Computed values

a-InGaZnO4 at a low density of 5.24 g/cm³, O atom (of a hydroxyl; neighbours Ga at 1.88 Å (which has 4 O), In at 2.15 Å (5 O); H at 0.966 Å; 0.97 Å from the defect) at interstitial H (charge +1; as a hydroxyl; nearest metals Ga at 2.4 Å, In at 2.6 Å, Zn at 3.2 Å, Zn at 3.4 Å and Ga at 3.8 Å); r2SCAN meta-GGA (remark: not checked against measurements; a learned potential made the glass; the structure isn't a minimum in HSE06; without the cell's charged background, about 0.2 eV higher per unit of positive charge; with the core hole its sign may differ); initial-state O 1s core-level binding energy shift relative to the O average in the defect-free film 1.07 eV; initial-state O 1s core-level shift (CLS) from the same atom's binding energy in the pristine structure 1.29 eV
α-cristobalite SiO2(101) surface with 4.9 single silanol groups per nm², Si atom (in a molecule with no bond to the surface; bonded to O and 3 C) of intact adsorbed SiMe3(OMe), surface concentration Γ = 0.61 nm⁻²; r2SCAN on r2SCAN+rVV10 geometries; initial-state Bader charge of Si (no core hole) 2.90 e; Q_Bader of Si (final state, incl. core-hole charge) 2.18 e; Bader electron gain ΔN of the adsorbate in response to core ionization (overestimates the transferred charge) 0.06